DFT results

gas-phase ion-pair formation e⁻ + AlCl3(thf) → AlCl2(thf)⁺ + Cl⁻ + e⁻, thf: tetrahydrofuran
functional: B2GP-PLYP-D3(BJ)//ωB97X-D3(BJ)
remark: not checked against measurements
thermodynamic threshold energy at 0 K: 7.41 eV

InGaZnO4 in the amorphous phase, O atom (neighbours Ga at 1.81 Å (which has 4 O), In at 2.12 Å (6 O), In at 2.32 Å (6 O)), quenched structure 5, no defects, broadening of 1 eV, energy axis shifted so the ZnO peak matches experiment
functional: r2SCAN with half a core hole
remark: not checked against measurements; a learned potential made the glass
O K-edge absorption intensity at the top of peak 1 of 3 (as a cross section): 0.91 Mb
O K-edge XANES peak height (absolute cross section, 2nd of 3 peaks): 1.04 Mb
σ_abs at the 3rd of 3 O K-edge peaks: 0.50 Mb

Sn at the coincidence interface of Cu(111) with Ta-terminated trigonal Ta2N(0001), substituting on the most compressed Cu site, one solute atom per 0.72 nm², matched at 13:9 surface cells, rotated by 13.9°, Ta2N strained by -1.2% and -1.2%
functional: r2SCAN meta-GGA
remark: not checked against measurements; an idealized interface, with no sites tried inside the Ta2N
E_seg vs. substitutional solute in bulk Cu (E_seg < 0: segregation favored): 0.63 eV

gaseous AlCl2(AsH3), name: (arsine)dichloroaluminium
functional: ωB97M-V without VV10//ωB97X-D3(BJ)
remark: not checked against measurements
mean static electronic polarizability volume α′: 14.8 Å^3